{"compound": "amorphous In-Zn-O with In:Zn = 1:2", "system": "O atom (bonded to 2 In and 2 Zn; 3.55 Å from the defect) at an O vacancy holding one H (charge +1; as H on metal; the missing O was bonded to 1 In and 2 Zn; nearest metals Zn at 1.9 Å, In at 2.0 Å, Zn at 2.0 Å, In at 3.2 Å and Zn at 3.3 Å)", "method": "LAK on r2SCAN geometries", "remark": "such values missed their lab check; a learned potential made the glass", "quadrupole coupling C_Q of ¹⁷O [MHz]": 4.97}
{"compound": "the reaction Mo(NH2)I* → MoI* + NH2* on Mo/N-terminated β-Mo2N(001)", "method": "harmonic transition-state theory on rev-vdW-DF2", "remark": "this method missed its lab check on barriers", "log10 of the backward rate constant in s⁻¹ (300 °C, per site at unit coverages)": 9.4}